PBE0-D3(BJ) on r2SCAN+rVV10 geometries gives the reaction Ti-O + H2O → Ti-OH + H-O of one molecule with one Ti-O bond in a-TiSi2O6 (mean over 3 typical bonds) (remark: the same calculation in r2SCAN+rVV10 missed its lab check on reaction energies; a learned potential made the glass; the search is unsure in glasses with a metal; at some sites the attacked bond doesn't fully break) an energy change on reaction, starting from the free gas and the gas-free glass (negative when favoured) of 0.13 eV. RPBE//rev-vdW-DF2 gives SiFI(a) → SiI(a) + F(a) on the Si-terminated (111) face of NiSi2 (remark: not checked against measurements) an energy change of the surface reaction, each species adsorbed on its own of -0.29 eV. rev-vdW-DF2//r2SCAN+rVV10 gives the reaction O-SiMe2(NMe2)* + OH → O-SiMe2(OH)* + NMe2 (ligand's substitution by a radical; following O-H* + SiMe2(NMe2)2 → O-SiMe2(NMe2)* + HNMe2; the grafted Si is bonded to one O of the surface) on low-cristobalite SiO2(101) with 4.9 single silanol groups per square nanometre (1.63 nm² cell) (remark: not checked against measurements) an energy change on going from the separated reactants to the separated products of -1.58 eV. RPBE//rev-vdW-DF2 gives the reaction CO2* → CO* + O* on Rh(211) precovered with 15.0 O per nm² (1.07 nm² cell) (remark: not checked against measurements; the surface itself rearranges; an adsorbed state may be short-lived; the search may have missed a lower arrangement of the layer) an energy change of the surface reaction, each species adsorbed on its own of 2.58 eV. r2SCAN+rVV10//rev-vdW-DF2 predicts that the reaction SiI2CH2CHCH2* → CH2CHCH2* + SiI2* on Si-terminated PtSi(011) (axes b < a < c) (remark: not checked against measurements) has an energy change of the surface reaction, each species adsorbed on its own of 0.48 eV. RPBE//r2SCAN+rVV10 gives the ligand transfer F* + BCl3 → Cl* + BFCl2, which hands Cl to a top Hf atom (originally bonded to 5 F and 3 O; already with 2 Cl in place of as many F; already 2.8 Å from its original site) on fluorinated monoclinic HfO2(-111), with 18.3 F per nm² (1.31 nm² cell) (remark: not checked against measurements; other bonds change too; the starting surface has a lower form; the surface is metastable, as it has a lower form) an energy change of reaction, separated reactants to products after desorption of 0.41 eV, an E(adsorbed products) − E(separated reactants) of 0.43 eV and a desorption energy (E_des) of the gas-phase product of -0.02 eV. RPBE//rev-vdW-DF2 gives the reaction CNH2* → NH2* + C* on Ru(10-11) (remark: not checked against measurements) an energy change of the surface reaction, each species adsorbed on its own of -0.67 eV. optB88-vdW//r2SCAN+rVV10 gives the reaction MoCl5 → MoCl4* + Cl* at a full inhibitor layer of benzenethiol (bound by PhSH → C6H5* + S* + ½ H2; 2.0 per nm²), less one molecule per cell, on bare Mo(110) surface (1.54 nm² cell) (remark: not checked against measurements; other bonds change too) a ΔE, separated reactants → adsorbed products of -6.51 eV.